First-principles data

crystal & space group & method & remark & enthalpy of formation [eV per atom] \\
\hline
NbCr2Rh3 & Pmma & PBE & - & -0.16 \\
HgIn4P4S & R3m & HSE06 & doubtful: it includes the strain energy of another functional's geometry & -0.32 \\